Simulation summary

Within DFT-r2SCAN, Nb6IrSi (P-4m2) is found to have a shear elastic modulus of 100 GPa and an E of 260 GPa.
V6IrSi (F4132) was studied in DFT-r2SCAN, where its shear elastic modulus equals 119 GPa and its E equals 305 GPa.
Al4SnGeSb4 (R3m) was studied in r²SCAN+rVV10, where its shear elastic modulus equals 32 GPa and its E equals 82 GPa.
Li₄Cu₂O (P4/nmm, tetragonal) was studied in DFT-r2SCAN, where its shear elastic modulus equals 35 GPa and its E equals 91 GPa.
K₂AuP (Cmcm, orthorhombic) was studied in DFT-r2SCAN, where its shear elastic modulus equals 11 GPa and its E equals 30 GPa.
Ga₄SnSb₂Te (I4̄2m, tetragonal) was studied in r²SCAN+rVV10, where its shear elastic modulus equals 30 GPa and its E equals 76 GPa.
Tm₃As₂S₃ (I4/mmm, tetragonal) was studied in DFT-r2SCAN, where its shear elastic modulus equals 54 GPa and its E equals 134 GPa.
Within DFT-r2SCAN, Ca3BeAl6O13 (R3m) is found to have a shear elastic modulus of 35 GPa and an E of 95 GPa.